DFT results

Fm-3m LiI(100) on F-43m LuNiSb(110) by r²SCAN+rVV10 -> work of separation 0.868 J/m², shortest distance across 2.64 Å, interface dipole -1.75 eV
R-3m B(11-20) on F-43m TiNiSn(110) by r²SCAN+rVV10 -> work of separation 2.82 J/m², shortest distance across 2.03 Å, interface dipole 0.122 eV